First-principles data

the reaction TiI4* + Si* → TiI3* + SiI* on Si-terminated C49-TiSi2(021) (axes a < c < b) was studied in r2SCAN+rVV10//rev-vdW-DF2 (remark: this method puts whole depositions too far uphill; the surface itself rearranges), where its reaction energy with each species adsorbed separately equals -0.27 eV.

the wet-etch step in which aqueous OH⁻ breaks the Si-O bond of the SiO2 cluster model Si(OH)2F-OSiH3 (1 further explicit water, etchant at 1 mol/L, associative path) was studied in PBE0-D3(BJ)/SMD//B3LYP-D4 (remark: this method missed its lab check; the change with temperature is unreliable; with so few waters the separated reactants lie too high, so the etchant seems too reactive), where its log10(k_Eyring/s⁻¹) per bond at 80 °C with 1 mol/L etchant equals 4.9.

Within DFT-r2SCAN, cubic InP (#216) (strained along the (110) plane normal, no lateral cell relaxation) (remark: on a coarse k-mesh that may miss the band edges) is found to have an energy gap E_g at the strain of maximum r2SCAN stress of 0.28 eV.

Within r2SCAN+rVV10, a C atom (bonded to 3 H and N; one of 8 alike) of intact adsorbed Hf(NMe2)4 on clean CoSi2(111) surface with Si–Co–Si trilayer termination (adsorbate coverage of 0.91 per nm²) is found to have a length of the C–H bond of 1.09 Å, a length of the C–N bond of 1.48 Å and a height above the topmost non-hydrogen atom of the adsorbate-free surface of 2.5 Å.